DFT results

atomic O adsorbed on bare TiN(100), coverage 0.86 per nm²; vdW-DF2 (remark: a bond of the surface opens); minimum O-Ti distance between adsorbate O and surface Ti: 1.67 Å